Computed values

formula, case, method, remark, result
"H-transfer step from adsorbed CH2N to the Mo(321) surface, CH2N* → HCN* + H*", -, harmonic transition-state theory on rev-vdW-DF2, this method missed its lab check on barriers, "log10 of the forward rate constant in s⁻¹ (200 °C) 7.8; log10 of the forward rate constant in s⁻¹ (300 °C) 8.8; log10 of the forward rate constant in s⁻¹ (400 °C) 9.5; log10 of the backward rate constant in s⁻¹ (300 °C, per site at unit coverages) 4.3"
H loss from SiH2N(CH3)2* to give SiHN(CH3)2* and H* on the Si-terminated (10-11) facet of hexagonal-phase MoSi2, -, harmonic transition-state theory on RPBE//rev-vdW-DF2, the surface itself rearranges, "log10 of the forward rate constant in s⁻¹ (200 °C) 13.0; log10 of the forward rate constant in s⁻¹ (300 °C) 13.1; log10 of the forward rate constant in s⁻¹ (400 °C) 13.1; log10 of the backward rate constant in s⁻¹ (300 °C, per site at unit coverages) 8.6"
ring cleavage of surface-bound cyclo[CCCHCHCHCH] to give the open-chain species CCHCHCHCHC* on Ru(10-11), -, harmonic transition-state theory on optB88-vdW//rev-vdW-DF2, the same calculation in rev-vdW-DF2 missed its lab check on barriers, log10 of the forward rate constant in s⁻¹ (200 °C) -0.1; log10 of the forward rate constant in s⁻¹ (300 °C) 2.3; log10 of the forward rate constant in s⁻¹ (400 °C) 4.0; log10 of the backward rate constant in s⁻¹ (300 °C) -2.4
the reaction H2* → 2 H* on Rh(111) precovered with 6.0 I per nm², 1.01 nm² cell, harmonic transition-state theory on rev-vdW-DF2, this method missed its lab check on clean surfaces' barriers, "log10 of the forward rate constant in s⁻¹ (200 °C) 12.8; log10 of the forward rate constant in s⁻¹ (300 °C) 12.8; log10 of the forward rate constant in s⁻¹ (400 °C) 12.8; log10 of the backward rate constant in s⁻¹ (300 °C, per site at unit coverages) 10.8; log10 of the reaction probability per collision from the gas (300 °C, if the layer doesn't block it) 0.0"
AlH(CH3)2I* dissociation into AlH(CH3)I* and CH3* on the Al/Sc-terminated Al3Sc(111) surface, -, harmonic transition-state theory on optB88-vdW//rev-vdW-DF2, "the same calculation in rev-vdW-DF2 missed its lab check on barriers; only an estimate, as no saddle converged; further bonds break past the saddle", "log10 of the forward rate constant in s⁻¹ (200 °C) 2.5; log10 of the forward rate constant in s⁻¹ (300 °C) 4.4; log10 of the forward rate constant in s⁻¹ (400 °C) 5.7; log10 of the backward rate constant in s⁻¹ (300 °C, per site at unit coverages) 4.8"
"H-transfer step from adsorbed CH3C(CH)CH3 to the W(110) surface, CH3C(CH)CH3* → CH3C(C)CH3* + H*", -, harmonic transition-state theory on rev-vdW-DF2, this method missed its lab check on barriers, "log10 of the forward rate constant in s⁻¹ (200 °C) 10.7; log10 of the forward rate constant in s⁻¹ (300 °C) 11.2; log10 of the forward rate constant in s⁻¹ (400 °C) 11.5; log10 of the backward rate constant in s⁻¹ (300 °C, per site at unit coverages) 5.5"
the reaction CH3CCH* → CH3CC* + H* on Cu(111), -, harmonic transition-state theory on r2SCAN+rVV10//rev-vdW-DF2, the same calculation in rev-vdW-DF2 missed its lab check on barriers, "log10 of the forward rate constant in s⁻¹ (200 °C) -2.0; log10 of the forward rate constant in s⁻¹ (300 °C) 0.9; log10 of the forward rate constant in s⁻¹ (400 °C) 3.0; log10 of the backward rate constant in s⁻¹ (300 °C, per site at unit coverages) 3.1; log10 of the reaction probability per collision from the gas (300 °C) -0.6"
ligand-to-surface H transfer converting Ta(CH3CH(CH2)CH3)I4* to Ta(CH3C(CH2)CH3)I4* + H* on Al3Ta(110) (Al-terminated), -, harmonic transition-state theory on rev-vdW-DF2, this method missed its lab check on barriers, "log10 of the forward rate constant in s⁻¹ (200 °C) 2.1; log10 of the forward rate constant in s⁻¹ (300 °C) 4.1; log10 of the forward rate constant in s⁻¹ (400 °C) 5.5; log10 of the backward rate constant in s⁻¹ (300 °C, per site at unit coverages) 9.7"
the reaction Al(CH3)2ClF* → Al(CH3)ClF* + CH3* on Al/Ir-terminated IrAl(110), -, harmonic transition-state theory on RPBE//rev-vdW-DF2, "the saddle has no imaginary mode on a rigid slab; the barrier may be too low, as DFT didn't follow the whole path", "log10 of the forward rate constant in s⁻¹ (200 °C) 12.8; log10 of the forward rate constant in s⁻¹ (300 °C) 12.7; log10 of the forward rate constant in s⁻¹ (400 °C) 12.7; log10 of the backward rate constant in s⁻¹ (300 °C, per site at unit coverages) 4.0"
N2H4* dissociation to NH2NH* + H* on F/Ir(111) with 13.6 F atoms/nm², periodic surface cell of 1.03 square nanometres, harmonic transition-state theory on optB88-vdW//rev-vdW-DF2, the same calculation in rev-vdW-DF2 missed its lab check on clean surfaces' barriers, "log10 of the forward rate constant in s⁻¹ (200 °C) -10.2; log10 of the forward rate constant in s⁻¹ (300 °C) -6.0; log10 of the forward rate constant in s⁻¹ (400 °C) -3.1; log10 of the backward rate constant in s⁻¹ (300 °C, per site at unit coverages) 2.5"
surface reaction NH(ads) → H(ads) + N(ads) on Si-terminated C49-phase TiSi2(021) (a < c < b setting), -, harmonic transition-state theory on RPBE//rev-vdW-DF2, -, "log10 of the forward rate constant in s⁻¹ (200 °C) 0.3; log10 of the forward rate constant in s⁻¹ (300 °C) 2.6; log10 of the forward rate constant in s⁻¹ (400 °C) 4.2; log10 of the backward rate constant in s⁻¹ (300 °C, per site at unit coverages) 1.5"
the reaction AlH(CH3)2Cl* + CoCl* → Al(CH3)2Cl* + CoHCl* on Al/Co-terminated CoAl(110), -, harmonic transition-state theory on r2SCAN+rVV10//rev-vdW-DF2, "the same calculation in rev-vdW-DF2 missed its lab check on barriers; the energy of spin polarization is rev-vdW-DF2's; the program warned about an electronic state; may be too high, as its change with spin is borrowed; the path may rise further; only an estimate, as no saddle converged; the slab's lower magnetic state isn't used", "log10 of the forward rate constant in s⁻¹ (200 °C, per site at unit coverages) 4.5; log10 of the forward rate constant in s⁻¹ (300 °C, per site at unit coverages) 5.7; log10 of the forward rate constant in s⁻¹ (400 °C, per site at unit coverages) 6.5; log10 of the backward rate constant in s⁻¹ (300 °C, per site at unit coverages) 6.4"
surface reaction MoO(HCl)(NH)(ads) → MoO(NH)(ads) + HCl(ads) on Mo/N-terminated β-Mo2N(001), -, harmonic transition-state theory on rev-vdW-DF2, "this method missed its lab check on barriers; the barrier may be far too high, as the path may not begin at the reactant's lowest pose; only an estimate, as no saddle converged", "log10 of the forward rate constant in s⁻¹ (200 °C) 2.2; log10 of the forward rate constant in s⁻¹ (300 °C) 4.0; log10 of the forward rate constant in s⁻¹ (400 °C) 5.3; log10 of the backward rate constant in s⁻¹ (300 °C, per site at unit coverages) 2.6"
"surface reaction Hf(NH)Cl_ads → Hf(NH)_ads + Cl_ads on HfN(100), Hf/N termination", -, harmonic transition-state theory on r2SCAN+rVV10//rev-vdW-DF2, the same calculation in rev-vdW-DF2 missed its lab check on barriers; the program warned about an electronic state, "log10 of the forward rate constant in s⁻¹ (200 °C) 1.5; log10 of the forward rate constant in s⁻¹ (300 °C) 3.5; log10 of the forward rate constant in s⁻¹ (400 °C) 4.9; log10 of the backward rate constant in s⁻¹ (300 °C, per site at unit coverages) 10.4"
the reaction Ti(C2H5)Br3* → TiBr3* + C2H5* on Al-terminated γ-TiAl(110), -, harmonic transition-state theory on RPBE//rev-vdW-DF2, -, log10 of the forward rate constant in s⁻¹ (200 °C) 7.3; log10 of the forward rate constant in s⁻¹ (300 °C) 8.4; log10 of the forward rate constant in s⁻¹ (400 °C) 9.2
"surface reaction CH3CH_ads → CH3C_ads + H_ads on CoSi(100), Co/Si termination", -, harmonic transition-state theory on RPBE//rev-vdW-DF2, -, "log10 of the forward rate constant in s⁻¹ (200 °C) 6.6; log10 of the forward rate constant in s⁻¹ (300 °C) 7.8; log10 of the forward rate constant in s⁻¹ (400 °C) 8.7; log10 of the backward rate constant in s⁻¹ (300 °C, per site at unit coverages) 10.2"
reaction CH2OH* → CHOH* + H* on Ru/Si-terminated CsCl-type RuSi(110), -, harmonic transition-state theory on optB88-vdW//rev-vdW-DF2, the same calculation in rev-vdW-DF2 missed its lab check on barriers, "log10 of the forward rate constant in s⁻¹ (200 °C) 6.8; log10 of the forward rate constant in s⁻¹ (300 °C) 8.0; log10 of the forward rate constant in s⁻¹ (400 °C) 8.7; log10 of the backward rate constant in s⁻¹ (300 °C, per site at unit coverages) 7.3"
the reaction SiHBr3* → SiBr3* + H* on Si-terminated NbSi2(10-12), -, harmonic transition-state theory on r2SCAN+rVV10//rev-vdW-DF2, the same calculation in rev-vdW-DF2 missed its lab check on barriers; no saddle was found on the path, "log10 of the forward rate constant in s⁻¹ (200 °C) 13.0; log10 of the forward rate constant in s⁻¹ (300 °C) 13.1; log10 of the forward rate constant in s⁻¹ (400 °C) 13.1; log10 of the backward rate constant in s⁻¹ (300 °C, per site at unit coverages) 3.2; log10 of the reaction probability per collision from the gas (300 °C) -0.2"
C–H bond scission of adsorbed CH to C* and H* on Co(0001), -, harmonic transition-state theory on RPBE//rev-vdW-DF2, -, "log10 of the forward rate constant in s⁻¹ (200 °C) 1.6; log10 of the forward rate constant in s⁻¹ (300 °C) 3.6; log10 of the forward rate constant in s⁻¹ (400 °C) 5.1; log10 of the backward rate constant in s⁻¹ (300 °C, per site at unit coverages) 7.0"
the reaction CCCHCCF2* → CCCHCCF* + F* on Al-terminated θ-CuAl2(001), -, harmonic transition-state theory on optB88-vdW//rev-vdW-DF2, the same calculation in rev-vdW-DF2 missed its lab check on barriers, "log10 of the forward rate constant in s⁻¹ (200 °C) 10.3; log10 of the forward rate constant in s⁻¹ (300 °C) 10.7; log10 of the forward rate constant in s⁻¹ (400 °C) 11.0; log10 of the backward rate constant in s⁻¹ (300 °C, per site at unit coverages) -8.8"
the reaction Me-amd* + CH3OH* → HMe-amd* + CH3O* on Ni(111), "HMe-amd: N,N'-dimethylacetamidine, Me-amd: N,N'-dimethylacetamidinate", harmonic transition-state theory on r2SCAN+rVV10//rev-vdW-DF2, the same calculation in rev-vdW-DF2 missed its lab check on barriers, "log10 of the forward rate constant in s⁻¹ (200 °C, per site at unit coverages) 8.6; log10 of the forward rate constant in s⁻¹ (300 °C, per site at unit coverages) 8.9; log10 of the forward rate constant in s⁻¹ (400 °C, per site at unit coverages) 9.2; log10 of the backward rate constant in s⁻¹ (300 °C, per site at unit coverages) 8.2"
reaction CH3NH* → CH3* + NH* on Si-terminated PtSi(011) (axes b < a < c), -, harmonic transition-state theory on RPBE//rev-vdW-DF2, -, log10 of the forward rate constant in s⁻¹ (200 °C) -17.0; log10 of the forward rate constant in s⁻¹ (300 °C) -11.8; log10 of the forward rate constant in s⁻¹ (400 °C) -8.1
the reaction H2* → 2 H* on Si-terminated IrSi(011) (axes b < a < c), -, harmonic transition-state theory on RPBE//rev-vdW-DF2, the saddle is mainly another motion than the bond's breaking, "log10 of the forward rate constant in s⁻¹ (200 °C) 5.3; log10 of the forward rate constant in s⁻¹ (300 °C) 6.2; log10 of the forward rate constant in s⁻¹ (400 °C) 6.9; log10 of the backward rate constant in s⁻¹ (300 °C, per site at unit coverages) 5.0; log10 of the reaction probability per collision from the gas (300 °C) -6.2"
reaction Ni(Cp)* → Ni* + (Cp)* on Ni-terminated δ-Ni2Si(100) (axes b < a < c), -, harmonic transition-state theory on optB88-vdW//rev-vdW-DF2, the same calculation in rev-vdW-DF2 missed its lab check on barriers; the saddle has no imaginary mode on a rigid slab, "log10 of the forward rate constant in s⁻¹ (200 °C) 6.8; log10 of the forward rate constant in s⁻¹ (300 °C) 7.9; log10 of the forward rate constant in s⁻¹ (400 °C) 8.7; log10 of the backward rate constant in s⁻¹ (300 °C, per site at unit coverages) 10.1"
"surface reaction CH3CO_ads → CH3C_ads + O_ads on NiSi(111), Ni/Si termination", -, harmonic transition-state theory on optB88-vdW//rev-vdW-DF2, the same calculation in rev-vdW-DF2 missed its lab check on barriers, "log10 of the forward rate constant in s⁻¹ (200 °C) 7.3; log10 of the forward rate constant in s⁻¹ (300 °C) 8.3; log10 of the forward rate constant in s⁻¹ (400 °C) 9.0; log10 of the backward rate constant in s⁻¹ (300 °C, per site at unit coverages) 0.8"
Al* + TiI4* → AlI* + TiI3* on Al-terminated Al3Ti(110), -, harmonic transition-state theory on rev-vdW-DF2, this method missed its lab check on barriers, "log10 of the forward rate constant in s⁻¹ (200 °C, per site at unit coverages) 9.8; log10 of the forward rate constant in s⁻¹ (300 °C, per site at unit coverages) 10.3; log10 of the forward rate constant in s⁻¹ (400 °C, per site at unit coverages) 10.7; log10 of the backward rate constant in s⁻¹ (300 °C, per site at unit coverages) 7.7"
"H atom transfer from adsorbed CH3CC to the Si-terminated NiSi2(111) surface, leaving CH2CC*", -, harmonic transition-state theory on RPBE//rev-vdW-DF2, -, "log10 of the forward rate constant in s⁻¹ (200 °C) -1.0; log10 of the forward rate constant in s⁻¹ (300 °C) 1.3; log10 of the forward rate constant in s⁻¹ (400 °C) 2.9; log10 of the backward rate constant in s⁻¹ (300 °C, per site at unit coverages) 3.5"